First-principles data

compound	symmetry	theory	computed minimum direct band gap [eV]
Cs3OCl	P63/mmc	HSE06	3.08